- film of ScRh3(111) on trigonal SiO2(10-10): r²SCAN+rVV10 with HSE06 band edges (remark: this method failed a lab check: a barrier's change between two metals on one substrate) electron barrier 3.67 eV, hole barrier 4.20 eV